Simulation summary

MACE-MPA-0 (machine-learned potential) run on (0 1 0)-oriented monoclinic FeTeS surface (P2_1/c, no. 14), film thickness 11.8 Å finished: surface energy per unit area = 0.2 J m⁻²